Computed values

crystal	space group	functional	L* value	CIELAB a*	yellowness (b*)	CIELAB chroma C*
tetragonal LaMg<sub>2</sub>InGa	I4mm	r2SCAN	80	-1	1	1